Computed values

crystal, space group, case, theory, remark, result
bare monoclinic-phase ZrO2 (-111) substrate, -, "O atom (bonded to Mo) of intact adsorbed MoO2Cl2, adsorbed at an areal density of 0.75/nm²", r²SCAN on r²SCAN+rVV10 geometries, "at best metastable, as a reacted form is lower", "Q_Bader of O (ground state) -0.74 e; final-state partial charge on O from Bader analysis, including the charge of the core hole -0.49 e; increase in the adsorbate's Bader electron population with the core hole (an overestimate of the charge transfer) 0.40"
an interstitial O2 molecule in amorphous Ga-Zn oxide (Ga:Zn = 5:1), -, "at a site beside a void where it rests at charge 0 as a triplet O2 molecule, with O bonded to no metal, and O bonded to no metal", HISS, "a learned potential made the glass; not checked against measurements, and a related check on crystals missed; one site in one model", E_CBM - E(0/-2) 1.33 eV; E_CBM - E(0/-1) 1.45 eV; E_CBM - E(-1/-2) 1.21 eV
amorphous indium-zinc oxide (1:3 In:Zn), -, "Zn atom (bonded to 5 O at 1.98 to 2.46 Å), no defects, quench #1", LAK on r²SCAN geometries, such values missed their lab check; a learned potential made the glass, QCC C_Q for Zn-67 10.3 MHz
AlN(0001) with 0.75 ML NH2 + 0.25 ML NH3 on the surface Al atoms, -, "HfI4 adsorbed, 1.00 nm² surface unit cell", r²SCAN+rVV10, not checked against measurements; the polar slab has an unscreened field, molecular ΔE_ads (negative for binding) -1.69 eV
"free-standing α-Ga2O3(01-12) thin film (corundum, R-3c, 8 cation layers)", -, "1 adsorbed HF per face per 27 Å² surface unit cell, indices based on a 5.0 × 5.0 × 13.4 Å unit cell", r²SCAN on r²SCAN+rVV10 geometries, not checked against measurements, "surface energy (mean of both faces, relative to the crystal and free HF at 0 K) 0.4 J m-2; energy relative to the bulk β (C2/m) phase and free HF at 0 K 119.4 meV per cation; energy of the crystal that it was cut from relative to the bulk β (C2/m) phase 28.6 meV per cation; total-energy change on adsorption per HF added to the pristine slab (negative if stabilizing) -1.821 eV"
I–H bond scission in adsorbed HI on Mo(110) with an I precoverage of 6.2 × 10^14 cm⁻², -, 1.12 nm² surface supercell, harmonic transition-state theory on optB88-vdW//rev-vdW-DF2, the same calculation in rev-vdW-DF2 missed its lab check on clean surfaces' barriers, "log10 of the forward rate coefficient in s⁻¹ at 200 °C 12.3; log10 of the forward rate coefficient in s⁻¹ at 300 °C 12.5; log10 of the forward rate coefficient in s⁻¹ at 400 °C 12.6; log10 kb (s⁻¹ per site, unit coverages) at 300 °C -5.0"
gas-phase dissociative electron attachment e⁻ + GaCl3(SMe2) → GaCl2(SMe2) + Cl⁻, -, -, r²SCAN-D4//ωB97X-D3(BJ), not checked against measurements, thermodynamic energy threshold E_thr at 0 K 0.76 eV
AlZr, "Cmcm, no. 63", zirconium-on-aluminum antisite (Zr_Al), PBEsol + dilute-defect thermodynamics, not checked against measurements, "effective formation energy at 300 °C in the stoichiometric crystal 1.16 eV; effective defect formation energy E_f,eff from the local Arrhenius slope of concentration at 300 °C, off-stoichiometric with 0.2 at.% excess Al 2.31 eV; effective defect formation energy E_f,eff from the local Arrhenius slope of concentration at 300 °C, off-stoichiometric with 0.2 at.% excess Zr 0.00 eV"
N occupying the oxygen site in amorphous 5:1:3 In-Ga-Zn oxide, -, at an O position whose bonds measured 1.90 and 2.10 Å to Zn and 2.11 and 2.15 Å to In before the defect was created, HSE06 (relaxed in HSE06), "a learned potential made the glass; not checked against measurements, and a related check on crystals missed; the RPA puts such levels lower in energy; one site in one model", E_CBM - E(+1/-1) 0.62 eV
the aqueous cleavage of the Si-Si bond of Si(OH)3-SiH3 (a cluster model of silicon) by HF2⁻ with NH4⁺, -, "3 further explicit waters, etchant at 1 mol/L, its parts already together, associative path", PBE0-D3(BJ)/SMD//B3LYP-D4, this method missed its lab check, "ΔG(INT3) vs. separated reactants (bond broken, new group on the center, 25 °C) 54.3 kJ mol⁻¹; relative Gibbs energy of TS4 (2 H transfers, 25 °C, separated reactants taken as zero) 67.0 kJ mol⁻¹; free energy of the product complex with respect to the isolated reactants at 25 °C -91.4 kJ mol⁻¹"
iridium (Ir), "Fm-3m, no. 225", vanadium substitutional, RPBE + defect scattering theory, spin-orbit coupling would change it, residual resistivity per atomic percent in the dilute limit 2.24 μΩ cm per at.%
gas-phase dissociation SiMe2(iBu) → SiMe2 + iBu, -, -, ωB97M-V//ωB97X-D3(BJ), not checked against measurements, ΔE_diss(0 K) 2.45 eV
clean Co(0001) surface, -, "C atom (in C3H7ClSi; bonded to 2 H and 2 C) of reacted Si(nPr)Cl3 (split into C3H7ClSi (on Co) and 2 × Cl (on Co)), adsorbed at an areal density of 1.19/nm²", r²SCAN ΔSCF on r²SCAN+rVV10 geometries, "its lab check passed, but had no case like this; other products may be lower; the hole is probably overscreened in this small cell; a charge-transfer final state, so the main line may lie higher", Fermi-referenced C 1s XPS binding energy calibrated to a single measured peak 284.72 eV
gas-phase reaction AuMe(CO) → AuMe + CO, -, -, CCSD(T)//PBE0-D3(BJ), -, enthalpy of bond dissociation at 298 K 128.1 kJ mol⁻¹
Ru(CH3CH)Cp(CO)2 adsorbed on Ru(0001), -, -, rev-vdW-DF2, "some starts fell apart, so it may be short-lived", adsorbate net charge from Bader charge analysis -1.15 e; work function change upon adsorption at one adsorbate per 1.59 nm² -1.09 eV; highest harmonic wavenumber of the adsorbate 3170 cm⁻¹
gas-phase dissociative electron attachment e⁻ + Si(NHtBu) → Si⁻ + NHtBu, -, -, r²SCAN-D4//ωB97X-D3(BJ), not checked against measurements, thermodynamic energy threshold E_thr at 0 K 2.55 eV
O_i in a-InGaZnO4 (quench rate 270 K/ps), -, "at a site where it rests at charge 0 as a peroxide ion, with O bonded to Zn at 2.00 Å, In at 2.09 Å, and O bonded to In at 2.12 Å, Zn at 2.27 Å, Zn at 2.32 Å", HISS, "a learned potential made the glass; not checked against measurements, and a related check on crystals missed; a single hole may be bound too weakly; one site in one model; includes a lasting rearrangement of the glass", effective electron–electron correlation energy U 0.19 eV
gas-phase reaction Hf(NMe2)3(NEtMe) → Hf(NMe2)2(NEtMe) + NMe2, -, -, PBE0-D3(BJ), -, Hf-N bond length to the leaving ligand in the reactant 2.042 Å; total bond order to the leaving ligand (Wiberg-Mayer analysis) 0.93; relaxed stretching force constant of the bond being broken 287 N/m; net charge on the dissociating ligand in the undissociated reactant from Bader analysis -0.62 e; vertical electronic dissociation energy (unrelaxed fragments) 404 kJ mol⁻¹
"initially bare W(110), then modified (added Cl: 4.7 per nm²)", -, "recoil ejection of WCl from the surface, kick along the outward normal to the group WCl as a whole with ligands that it shared with its neighbours, which has 10 W-W, 1 W-Cl and 2 Cl-W bonds to the surface and whose W lies 1.83 Å below the highest atom, 0.85 nm² cell at 0 K, one trajectory after a recoil of 13.84 eV", r²SCAN molecular dynamics, -, "mag. moment on the WCl (atomic spheres, 15.72 fs) 0.00 μ_B; mag. moment on the WCl (atomic spheres, 32.84 fs) 0.00 μ_B; mag. moment on the WCl (atomic spheres, 52 fs) 1.85 μ_B; mag. moment on the WCl (atomic spheres, 69.56 fs) 2.41 μ_B; mag. moment on the WCl (atomic spheres, 95.32 fs) 3.21 μ_B; mag. moment on the WCl (atomic spheres, 124.28 fs) 3.59 μ_B"
diamond cubic Si, Fd-3m, "B on Si's site, in its lowest form at each charge", r2SCAN, -, "Ω_rel for q = -1 with EF at the valence-band maximum -18.2 Å^3; charge-state -1 relaxation volume, Fermi level pinned to the conduction band edge -15.3 Å^3; dE_f/dε_∥ ((001) biaxial strain, tension positive, charge state -1, EF = E_VBM) 139 meV/%; formation energy change per unit tensile strain under [110] uniaxial stress, q = -1, EF at the valence band maximum 65 meV/%"
zb-GaN:Lu with Lu on 25% of cation sites, -, "zero stress, one Ga36Lu12N48 special quasirandom structure (SQS)", r²SCAN+rVV10, -, average volume per cation 24.97 Å^3
niobium metal (Nb), "Im-3m, no. 229", "interstitial oxygen (O_i), energetically preferred site, O with 6 neighboring Nb", r2SCAN, -, nearest O–Nb separation 2.07 Å; d(O–nearest ideal Nb site) 1.66 Å
perovskite polymorph of NaTaO3, -, "Pnma, cell relaxed at zero pressure, pseudocubic frame with a ≤ b ≤ c", LDA, the same calculation in r2SCAN+rVV10 missed its lab check; the soft mode is very sensitive to the pseudopotentials, "soft-mode frequency along the a axis 100 cm⁻¹; soft-mode wavenumber along b 100 cm⁻¹; soft phonon frequency for polarization along c 111 cm⁻¹; Δε_soft/ε_ion along a 0.43; soft-mode fraction of the ionic dielectric tensor component ε_ion,bb 0.43; fraction of the c-axis ionic permittivity due to the soft mode 0.84"
gaseous NiCl2(thf), -, name: dichloro(tetrahydrofuran)nickel, binary-encounter-Bethe (BEB) theory on Hartree-Fock orbitals with an ωB97M-V threshold, not checked against measurements; Hartree-Fock's electronic state may differ from DFT's, 100 eV total electron ionisation (EI) cross-section 19.0 Å²; 200 eV total electron ionisation (EI) cross-section 15.6 Å²; 500 eV total electron ionisation (EI) cross-section 9.53 Å²; 1000 eV total electron ionisation (EI) cross-section 5.89 Å²